Simulation summary

Ba2ScP2 (C2/c), As substituting for P, 1 in 12 by MS0 → average DOS within approximately ±0.4 eV of the Fermi level 0.594 states/eV per atom